DFT results

formula; symmetry; system; functional; remark; result
tetragonal barium calcium titanium oxide (BaCaTi2O6); P4/mmm; (110) in-plane biaxial strain of -1.2%; LDA; -; "energy relative to the unstrained cell 4.511 meV/atom; mean in-plane stress, positive in tension -5.075 GPa"
potassium iodide (KI); -; ultrathin sheet, at the lattice parameters of TlI; r2SCAN; -; calculated band gap 4.8 eV
rhombohedral indium gallium aluminum oxide (InGaAl2O6); R3; (0001) in-plane biaxial strain of -1.2%; PBE; -; "lattice constant a 4.992 Å; lattice constant c 13.83 Å; density 5.581 g/cm³; mean distance to the nearest neighbour 1.916 Å; shortest distance from Al to its first shell of neighbours 1.870 Å; longest distance from Al to its first shell of neighbours 1.996 Å"
cubic cesium lithium bismuth bromide (Cs2LiBiBr6); Fm-3m; uniaxial strain ε = +0.5% along [111]; PBEsol; -; volume 34 Å³ per atom
orthorhombic cobalt iron boride (CoFe3B2); Fmm2; -; MACE-MPA-0 (machine-learned potential); -; bulk modulus 233 GPa
monoclinic hafnium cobalt nickel silicide (Hf6CoNi3Si6); Cm; (001) in-plane biaxial strain of +0.75%; PET-OMat-S (machine-learned potential); -; "energy relative to the unstrained cell 1.660 meV/atom; mean in-plane stress, positive in tension 2.251 GPa"
spherocobaltite (CoCO3); -; -; PBE; -; "shear modulus (Hill average) 50.39 GPa; Young's modulus (Hill average) 132.0 GPa; largest spin moment on one atom 2.488 μB; Poisson's ratio (Hill average) 0.310; longitudinal speed of sound in a polycrystal 6.651 km/s"
tetragonal calcium scandium niobium oxide (Ca2ScNbO6); P4/mmm; at the lattice parameters of Sr2ScNbO6; r2SCAN; doubtful; hole mass (harmonic mean over directions) 1.403 m_e